Computed values

We ran LDA on Nb₂V₂Pt (Cm, No. 8) and found that its density of states within about 0.4 eV of the Fermi energy is 1.171 states/eV per atom.

We ran PBEsol on Zr₈NiPtGa₂ (P422, No. 89) and found that its density of states within about 0.4 eV of the Fermi energy is 1.209 states/eV per atom, its polycrystalline shear modulus in the Voigt-Reuss-Hill approximation is 27.04 GPa, its modulus of elasticity (Hill average) is 75.69 GPa, its elastic stiffness coefficient c11 is 180.1 GPa, its elastic stiffness coefficient c12 is 111.8 GPa and its elastic stiffness coefficient c13 is 93.87 GPa.

We ran GFN1-xTB (tight binding) on NbPt₄S₆Se₄ (P3m1, No. 156) (+2.4% uniaxial deformation along [112̄0], cell otherwise fixed) and found that its density of states within about 0.4 eV of the Fermi energy is 0.474 states/eV per atom.

When NbIrSi (Pnma, No. 62) is calculated with rev-vdW-DF2, the density of states within about 0.4 eV of the Fermi energy is 0.395 states/eV per atom.

When V₂CrRh₅ (Cm, No. 8) is calculated with OFR2 (remark: doubtful), the density of states within about 0.4 eV of the Fermi energy is 0.962 states/eV per atom, the spin polarization near EF is 1.41 % and the largest local spin magnetic moment μ_spin is 2.139 Bohr magnetons.

When HfTi₄N (C2/c, No. 15) is calculated with r2SCAN, the density of states within about 0.4 eV of the Fermi energy is 0.825 states/eV per atom.

When TaWS₅ (C2/c, No. 15) (at a pressure of 1.5 GPa) is calculated with LDA, the density of states within about 0.4 eV of the Fermi energy is 0.544 states/eV per atom.

We ran r2SCAN on ZrPt₅Co₂ (I4/mmm, No. 139) (ferromagnetic (001) sheets with alternating magnetization) and found that its density of states within about 0.4 eV of the Fermi energy is 0.728 states/eV per atom, its largest local spin magnetic moment μ_spin is 2.235 Bohr magnetons and its energy relative to the ferromagnetically initialized state is 22.23 meV per Co atom.

We ran r2SCAN on Fe₂RuNi₂Cu (C2, No. 5) (UUD spin structure) and found that its density of states within about 0.4 eV of the Fermi energy is 0.925 states/eV per atom, its spin polarization near EF is -3.45 % and its largest local spin magnetic moment μ_spin is 3.052 Bohr magnetons.

We ran HISS on CrMo₂Mn₆Si₃ (C2/m, No. 12) and found that its density of states within about 0.4 eV of the Fermi energy is 0.108 states/eV per atom.

When Na₆CrS₄ (P6₃mc, No. 186) is calculated with SOGGA, the density of states within about 0.4 eV of the Fermi energy is 0.361 states/eV per atom, the spin polarization near EF is 99.98 % and the largest local spin magnetic moment μ_spin is 3.363 Bohr magnetons.

We ran PBEsol on tongbaite (trichromium dicarbide) and found that its density of states within about 0.4 eV of the Fermi energy is 0.681 states/eV per atom.

When VW₃S₃Se₅ (P3m1, No. 156) is calculated with LDA, the density of states within about 0.4 eV of the Fermi energy is 0.279 states/eV per atom, the spin polarization near EF is -4.71 % and the largest local spin magnetic moment μ_spin is 0.375 Bohr magnetons.

We ran PBEsol on WMo2CrC4 (Imm2) (Imm2 order with 44% unlike pairs) and found that its density of states within about 0.4 eV of the Fermi energy is 0.260 states/eV per atom and its energy relative to the ordered Amm2 structure is -0.037 meV/atom.

We ran HSE06 on CaMg5ZnCu (C2/m) and found that its density of states within about 0.4 eV of the Fermi energy is 0.387 states/eV per atom.

We ran r2SCAN on Y₃HfZn₂Al₆ (R3m, No. 160) and found that its density of states within about 0.4 eV of the Fermi energy is 0.558 states/eV per atom.

When bixbyite-type dinickel trioxide is calculated with HISS, the density of states within about 0.4 eV of the Fermi energy is 0.180 states/eV per atom, the spin polarization near EF is 100 % and the largest local spin magnetic moment μ_spin is 1.308 Bohr magnetons.

We ran r2SCAN+D3(BJ) on C₁₄H₁₀N₄S₄ (C2/m, No. 12) (-1.2% [001] uniaxial strain) and found that its density of states within about 0.4 eV of the Fermi energy is 0.169 states/eV per atom, its energy relative to the unstrained structure is 0.219 meV/atom and its σ_uniaxial (tensile > 0) is -0.627 GPa.

We ran BLYP on Sr3Ag2Zn2Sb4 (P-3m1) (+6.75% shear strain between [1-100] and [0001]) and found that its density of states within about 0.4 eV of the Fermi energy is 0.071 states/eV per atom.

We ran PBEsol on ordered Zr₀.₇₅Ti₀.₂₅Se (Fdd2, No. 43) and found that its density of states within about 0.4 eV of the Fermi energy is 0.451 states/eV per atom.

We ran TPSS on Al₃B₄N₆As (R3m, No. 160) (biaxial ε∥ = +1.6%, (0001) plane) and found that its density of states within about 0.4 eV of the Fermi energy is 0.056 states/eV per atom, its energy relative to the unstrained structure is 6.147 meV/atom and its average in-plane stress (tensile positive) is 6.650 GPa.

When Ba₂Pd₃As₃ (Immm, No. 71) is calculated with HSE06, the density of states within about 0.4 eV of the Fermi energy is 0.255 states/eV per atom.

We ran GFN1-xTB (tight binding) on Si₅Ge₆C (Pm, No. 6) and found that its density of states within about 0.4 eV of the Fermi energy is 0.137 states/eV per atom.

When WMo₂TiSe₈ (P3m1, No. 156) (+3.6% uniaxial deformation along [112̄0], cell otherwise fixed) is calculated with GFN1-xTB (tight binding) (remark: doubtful: it relaxed to a cell whose proportions differ from the given one's by over 8%), the density of states within about 0.4 eV of the Fermi energy is 0.352 states/eV per atom, the energy relative to the unstrained structure is 9.506 meV/atom and the σ_uniaxial (tensile > 0) is 4.128 GPa.